crystal & symmetry & case & theory & remark & result \\
\hline
Ti diffusion along the Σ5(310)[001] symmetric tilt GB in bcc Mo & - & - & r2SCAN & this method missed its lab check & E$_{m}$(Ti_Mo–V_Mo) along [001] 1.71 eV; E$_{m}$(Ti_Mo–V_Mo) along [1-30] 1.72 eV; titanium interstitial or interstitialcy migration barrier in the [001] direction 0.86 eV; titanium interstitial or interstitialcy migration barrier in the [1-30] direction 1.23 eV \\
gaseous In(NEtMe)2 & - & name: bis(ethylmethylamido)indium & ωB97X-D3(BJ) & - & In–N distance (center to ligand) 2.072 Å; N–In–N valence angle 106 ° \\
bare Ru(0001) & - & reaction Hf(NMe2)4 → Hf(NMe2)3* + NMe2* (Hf(NMe2)4 = tetrakis(dimethylamido)hafnium) at a full inhibitor layer of 1,3-dimethylimidazol-2-ylidene (bound by IMe → C5H7N2* + ½ H2; 3.8 per nm²), less one molecule per cell,, 1.57 nm² cell, gas at 10 Pa & transition-state theory on r²SCAN+rVV10 & not checked against measurements; from a constrained structure, not a true saddle; the final products' energy is unknown; with estimated vibrations & lg(r$_{net}$ / s⁻¹) per site, competing pathways excluded, T = 150 °C -56.7; lg(r$_{net}$ / s⁻¹) per site, competing pathways excluded, T = 250 °C -47.1; lg(r$_{net}$ / s⁻¹) per site, competing pathways excluded, T = 350 °C -40.6 \\
tungsten monocarbide & P-6m2 & free-standing (0001) slab, 2.98 nm thick,, 21 atomic layers, both faces W-terminated & r2SCAN & - & relaxed d_1,2 (top layer = 1) 1.355 Å; relaxed d_2,3 (top layer = 1) 1.447 Å; relaxed d_3,4 (top layer = 1) 1.410 Å \\
non-crystalline InGaZnO$_{4}$ & - & Zn atom (with a share of the trapped electrons; neighbours O at 1.92, 2.08 and 2.19 Å; nearest metal Ga at 2.41 Å; 2.47 Å from the defect) at interstitial H (charge -1; as a hydroxyl; nearest metals Zn at 2.5 Å, Zn at 2.6 Å, In at 2.6 Å, In at 2.8 Å and Ga at 2.9 Å) & r2SCAN & such values missed their lab check; a learned potential made the glass; metals trap two of the electrons, and in HSE06 such forms are almost never as stable as charge +1; includes a lasting rearrangement of the glass & ⁶⁷Zn quadrupolar coupling constant C_Q -27.8 MHz; asymmetry parameter η of the electric field gradient tensor 0.46 \\
gaseous TaCl5(OH2) & - & name: aquapentachlorotantalum & ωB97X-D3(BJ) & - & q$_{Hirshfeld}$(Ta) 0.56 e; min. signed Hirshfeld charge on one Cl atom -0.20 e; highest Hirshfeld charge on any Cl atom -0.08 e; Hirshfeld charge on the aqua ligand 0.23 e \\
4H-SiC & P63mc & Ti on Si's site, in its lowest form at each charge & DD-r²SCAN & not checked against measurements & lowest diagonal component of the elastic dipole tensor in its principal axes, for charge state -1 and a Fermi level at the valence band edge (positive if it swells the crystal) 9.6 eV; middle eigenvalue of the elastic dipole tensor, charge state -1, E$_{F}$ at the valence band maximum (positive for lattice expansion) 10.2 eV; highest principal component of the elastic dipole tensor, P$_{max}$ (charge state -1, Fermi level at the valence band maximum, positive for expansion of the host) 13.6 eV \\
ClF$_{3}$/fluorinated m-HfO$_{2}$(-111) (18.3 F nm⁻²) & - & coverage 0.76 per nm², intact & rev-vdW-DF2//r²SCAN+rVV10 & not checked against measurements; partly dissociated, with a bond stretched by over 18%; the surface is metastable, as it has a lower form; a bond of the surface opens & adsorption energy (negative if bound) -0.74 eV \\
unsupported (100) nanosheet comprising 6 cationic layers of antipolar Pbca-ZrO$_{2}$ & - & indexed on a 10.1 × 5.3 × 5.1 Å cell, at +1.5% biaxial strain, bare & r²SCAN on r²SCAN+rVV10 geometries & not checked against measurements & surface formation energy (mean of both faces, relative to the equally strained crystal) 1.8 J m-2; energy difference ΔE relative to the undeformed monoclinic (P21/c) bulk crystal 565.8 meV per cation; parent-crystal energy at the film's strain, referenced to the bulk monoclinic P21/c phase at zero strain 53.7 meV per cation; absolute vacuum-level difference between the two surfaces 0.00 eV \\
iridium & Fm-3m & isolated [110] wire in vacuum, 0.45 nm in diameter,, 3 atoms per repeat, 300 K, current along the wire & RPBE on rescaled r²SCAN geometries & not checked against measurements; the relaxation wasn't fully converged; functionals differ widely on its moments & ballistic electrical conductance for a chemical potential shift of -0.2 eV 3.42 G₀; ballistic electrical conductance for a chemical potential shift of -0.1 eV 3.94 G₀; ballistic electrical conductance for a chemical potential shift of +0.1 eV 3.85 G₀; ballistic electrical conductance for a chemical potential shift of +0.2 eV 4.23 G₀ \\
polar orthorhombic (Pca21) ZrO2 with Gd on 6.25% of the cation sites, Sc on 6.25% of the cation sites and compensating vacancies on 3.12% of the O sites & - & stress-free, one quasi-random Zr28Gd2Sc2O62 cell & PBEsol & not checked against measurements; a more distorted form of the stress-free polar phase is lower & lattice parameter a 5.254 Å; lattice parameter b 5.067 Å; lattice constant c 5.113 Å \\
I-adsorbed Cu(111) (θ = 1.5 I/nm², initially adsorbate-free surface) & - & 0.66 nm² cell & r²SCAN+rVV10 & from a provisional projection & mean I-Cu ICOHP (added I bonded to 3 Cu, in an hcp hollow) -1.15 eV; mean I-Cu bond order ICOBI (added I bonded to 3 Cu, in an hcp hollow) 0.19 \\